| formula | method | remark | energy relative to the P-6m2 structure [meV/atom] |
|---|---|---|---|
| cubic boron nitride | SevenNet-0 (machine-learned potential) | doubtful: it includes the strain energy of another functional's geometry | 81.64 |